DFT results

Hf₂O₆PbSr in No. 44 / DFT-r2SCAN / isotropic aggregate VS 3.091 km s⁻¹ / Debye characteristic temperature from elastic data 428.8 K
AgInSn₂ in No. 123, strained +6.75% in shear between [100] and [001] / HISS / N(E) within ~0.2 eV of EF 0.331 states/eV per atom / mean carrier speed at the Fermi energy 10.51 10⁵ m/s / τ_shear 0.594 GPa
CSn₃ in No. 44 / DFT-PBEsol (remark: without LO-TO splitting) / highest phonon wavenumber at q = 0 (without LO–TO splitting) 1473 cm-1
AsNbPTa in No. 7, (010) in-plane biaxial strain of +1.5% / DFT-r2SCAN / a 4.874 angstrom / b lattice parameter 4.764 angstrom / c-axis lattice parameter 6.357 angstrom / density ρ 9.246 g/cm3 / mean nearest-neighbour distance 2.566 angstrom / min. P–1NN distance 2.556 angstrom
BiInSb2Se6 in Imm2 / DFT-HSE06 / theoretical VBM–CBM gap 0.00 eV
rock-salt CTa, (110) in-plane biaxial strain of -1.5% / DFT (LDA) / frequency of the lowest Γ-point optical mode (negative values denote imaginary frequencies) 576.7 cm-1
Co₂Ge₂TiZn in No. 164, with the lattice vectors of ScCo₂ZnGe₂ / DFT (LDA) / N(E) within ~0.2 eV of EF 0.767 states/eV per atom
F₆KNaTi in No. 149, (101̄0) in-plane biaxial strain of +3% / DFT-PBEsol (remark: without LO-TO splitting) / highest phonon wavenumber at q = 0 (without LO–TO splitting) 578 cm-1
CaMgSe₂ in No. 160 / DFT-r2SCAN / formation energy per atom -1.79 eV per atom
GePdTa in No. 189 / DFT-HSE06 / N(E) within ~0.2 eV of EF 0.578 states/eV per atom
CGaOSc in No. 186 / DFT-r2SCAN / formation energy per atom -1.60 eV per atom
Ag₂La₂O₅ in No. 12, (100) in-plane biaxial strain of -3% / DFT-HSE06 (remark: doubtful) / total energy per atom referenced to zero strain 19.54 meV atom⁻¹
ScInS3 in P21/m, +1.5% uniaxial strain along [010], other dimensions held / r2SCAN+D3(BJ) / total energy per atom referenced to zero strain 1.558 meV atom⁻¹ / applied uniaxial stress (σ > 0 for tension) 1.347 GPa
Au₂CsK₂RbSb₂ in No. 6 / MACE-MPA-0 (machine-learned potential) / formation energy per atom -0.50 eV per atom
AgCa₂IO₆ in No. 146, uniaxial strain ∥ [11̄00]: +4.5% / DFT-PBEsol / total (electronic + ionic) dielectric constant 9.9
BrIPb in No. 166, (0001) in-plane biaxial strain of -1% / r2SCAN+D3(BJ) / volume per atom 38.8 A^3/atom